Q: What does HSE06 give for a Si atom (bonded to 2 O at 1.59 Å and 1 Si at 2.31 Å; 0.0 Å from the defect's centre; 1.2 Å into the amorphous SiO2 from the interface) at a Si dangling bond (backed by two O and one Si) (charge +1; 1.2 Å into the amorphous SiO2 from the interface) in a stack of SiO2-covered Si(111) (remark: one small model of the interface)?
A: The Si IAO charge (ground state) is 1.38 e.

Task: estimate the HSE06 result for a Si atom (bonded to 3 Si at 2.31 to 2.33 Å and 1 Sb at 2.54 Å; bonded to the added Sb; 2.1 Å into the Si from the Si/SiO2 interface at the channel's upper face) at a Si dangling bond (backed by two Si and one O) with Sb in place of the Si (charge 0; 0.3 Å into the Si from the Si/SiO2 interface at the channel's upper face) in a stack of HfO2/SiO2/Si(001) (remark: one small model of the interface).
Answer: Si IAO charge (ground state) -0.16 e